{"formula": "Er₂Cr₂Mn₂Ge₅", "sg": "C2/c", "xc": "PBE", "mean atomic volume [A^3/atom]": 16.6}
{"formula": "NiAs-type AlP", "sg": "P6₃/mmc", "case": "+0.5% biaxial strain in the (0001) plane", "xc": "r2SCAN", "mean atomic volume [A^3/atom]": 16.1}
{"formula": "In₅N₂Sb₃", "sg": "I-4m2", "xc": "LAK", "mean atomic volume [A^3/atom]": 27.5}
{"formula": "Hf₂ZrTiO₈", "sg": "Cmmm", "case": "+2.4% biaxial strain in the (010) plane", "xc": "PET-OMat-S (machine-learned potential)", "mean atomic volume [A^3/atom]": 12.7}